DFT results

1. hexagonal Mg2TiO3 in P-6m2: r2SCAN cell volume per atom 9.4 Å³ per atom
2. monoclinic Li7BiS2(11-2) surface in C2/m: r2SCAN surface energy 0.35 J/m^2